First-principles data

single Co adatom on the Cu(100) surface alloy with 25 at.% Ge in the outermost layer | r²SCAN+rVV10 (remark: the added element's arrangement is assumed) | nearest-neighbor Cu distance at the saddle point of the minimum-barrier hop 2.31 Å | zTS − z_top(clean) for the lowest-barrier hop 1.66 Å | Bader charge at the saddle point for the most favorable hop 0.22 e | magnitude of the Hirshfeld atomic spin population N↑ − N↓ of the adatom at the easiest hop's saddle point 2.17 Bohr magnetons